compound & symmetry & case & functional & remark & result \\
\hline
Ti6CrWFe4 & I4/mmm & - & DFT (PBEsol) & - & density of states within about 0.4 eV of the Fermi level 0.768 states/eV per atom \\
C4H12Br6O4Ta2 & P-1 & at 1 GPa & HSE12+SOC & - & calculated band gap 3.86 eV \\
CsTlRuF$_{6}$ & #216 & - & TM & doubtful: it includes the strain energy of another functional's geometry & formation energy -2.13 eV/atom \\
Ni3PtCu & R3m & at 2.5 GPa & EAM (force field) & - & volume 11.6 Å³/atom \\
Fe3Ir & P4/mmm & +1.2% biaxial strain in the (001) plane & DFT (LDA) & - & net magnetic moment 2.11 μB/atom \\
Sn$_{3}$CdS$_{4}$ & #221 & -1.6% equibiaxial strain in (001) & DFT (PBEsol) & - & volume 21.9 Å³/atom \\
ordered In$_{0.5}$Al$_{0.5}$S & #166 & - & DFT (r2SCAN) & - & formation energy -0.87 eV/atom \\
SrMg2NiF8 & P2/m & - & HISS & - & net magnetic moment 0.17 μB/atom \\
Gd$_{3}$Te$_{2}$F$_{4}$ & #139 & - & DFT (PBEsol) & without LO-TO splitting & highest zone-center phonon frequency 342 cm-1 \\
InRuNi$_{2}$C & #123 & - & AM05 & - & calculated band gap 0.00 eV \\
PbP & #164 & - & optB88-vdW & - & elastic constant C44 -15.20 GPa \\
Cd$_{2}$SnS$_{3}$ & #71 & - & PET-OMAD-S (machine-learned potential) & - & formation energy -0.52 eV/atom \\